{"formula": "Zr4CN3", "sg": "Pm-3m, No. 221", "xc": "HSE06", "density of states within about 0.2 eV of the Fermi level [states/eV per atom]": 0.280}